- Al<sub>3</sub>Zr<sub>3</sub>C<sub>5</sub> [P6<sub>3</sub>/mmc, #194]: PW91 average DOS within approximately ±0.4 eV of the Fermi level 0.095 states/eV per atom
- Ni<sub>2</sub>FeSe<sub>4</sub> [Fd-3m, #227], keeping the FeNi<sub>2</sub>S<sub>4</sub> lattice: WC average DOS within approximately ±0.4 eV of the Fermi level 0.421 states/eV per atom